1. gas-phase oxidative addition of H2O to Ir(CH2CHCH2)(CO)3 to form IrH(CH2CHCH2)(OH)(CO)3: ωB97X-D3(BJ) Mayer bond index for the Ir-H bond formed in the product 0.83